Simulation summary

## the aqueous cleavage of the Si-N bond of Si(NH2)2F-NHSiH3 (a cluster model of silicon nitride) by F⁻, 2 further explicit waters, etchant at 1 mol/L, an alternative to the lowest path found, associative path
DLPNO-CCSD(T)/CBS//B3LYP-D4 plus ωB97M-V/SMD solvation results
remark: this method missed its lab check; ωB97M-V's Si-N barriers are far below those from measured etch rates
activation free energy at 25 °C (largest rise from the reactants or any earlier minimum): 81.8 kJ mol⁻¹